First-principles data

[r2SCAN+rVV10 + harmonic transition-state theory on rescaled r2SCAN geometries and vibrations] TiAlN₂ in I4₁/amd, interstitial I (Iᵢ) diffusion, ground state I_N with the N atom pushed out, fast direction lying in (001), p(HI) = p(H₂) = 1 bar, infinite dilution, compound formation suppressed (remark: not checked against measurements; the small cell strains the interstitial, raising its energy; the small cell strains the saddle, raising its energy; one saddle of the network is mostly a move of host atoms, with an assumed prefactor; a lower path may have been missed; reaching this path from the most stable site may cost more): log₁₀ of the permeability Φ (atoms m⁻¹ s⁻¹) at 100 °C = -235.5, log₁₀ of the permeability Φ (atoms m⁻¹ s⁻¹) at 400 °C = -123.4, log₁₀ of the permeability Φ (atoms m⁻¹ s⁻¹) at 800 °C = -71.3
[PBEsol + harmonic transition-state theory on rescaled r2SCAN geometries and vibrations] NbC in Fm-3m, B migration by the interstitial mechanism, under 1 bar each of B2H6 and H2, as if the solution stayed dilute and no compound formed (remark: not checked against measurements; the defect's cell may have distorted, which slightly raises its energy): log₁₀ of the permeability Φ (atoms m⁻¹ s⁻¹) at 100 °C = -33.2, log₁₀ of the permeability Φ (atoms m⁻¹ s⁻¹) at 400 °C = -6.1, log₁₀ of the permeability Φ (atoms m⁻¹ s⁻¹) at 800 °C = 6.6